Computed values

r2SCAN+D3(BJ) predicts that ZrSnS3Se in P3m1 (+1.5% biaxial strain in the (0001) plane) has a cell parameter a of 3.751 Å, a c lattice constant of 11.90 Å, a volumetric mass density of 4.411 g/cm^3, a mean NN distance of 2.601 Å, a smallest first-neighbour distance of tin of 2.594 Å and a longest Sn–neighbour distance in the first coordination sphere of 2.595 Å.
DFT (PBEsol) predicts that CdZn2P2 in P-42m, No. 111 (under 10 GPa pressure) has a cell parameter a of 5.545 Å, a c lattice constant of 5.693 Å, a volumetric mass density of 5.789 g/cm^3, a mean NN distance of 2.391 Å, a smallest first-neighbour distance of cadmium of 2.524 Å and a longest Cd–neighbour distance in the first coordination sphere of 2.846 Å.